Simulation summary

compound & space group & functional & K_0 [GPa] \\
\hline
orthorhombic Y4CBiSb & Cmcm & MACE-MPA-0 (machine-learned potential) & 62 \\
tetragonal AlInAuCuTe4 & I-4 & PBEsol & 54 \\
rhombohedral La3SeO3 & R-3 & SevenNet-l3i5 (machine-learned potential) & 77 \\
orthorhombic MoTiV2S8 & Pmm2 & rVV10 & 52 \\
ZrNiSi & P63mc & PBEsol & 168 \\
orthorhombic BiTiHf & Pnma & PBEsol & 113 \\
monoclinic Sr5BaO6 & C2/m & PBEsol & 91 \\
triclinic Ga4Li4S4TeSe3 & P1 & PET-OMat-S (machine-learned potential) & 38 \\
tetragonal SnAg2BeTe4 & I-4 & PET-OMat-S (machine-learned potential) & 41 \\
CdAlSbS & R3m & PBEsol & 55 \\
monoclinic Sc6As2SeS3 & C2 & r²SCAN & 96 \\
tetragonal VZr4CN4 & I4mm & PBEsol & 252 \\